Ag (Fm-3m), Bi_Ag at the 1/2⟨110⟩ edge dislocation, slip vector 1/2⟨110⟩ on (111), line sense along ⟨112⟩, one defect per 9.9 Å of dislocation length; DFT (PBEsol); shortest interatomic distance to Bi in the bulk crystal: 2.94 Å; Löwdin charge of Bi in the bulk: -0.69 e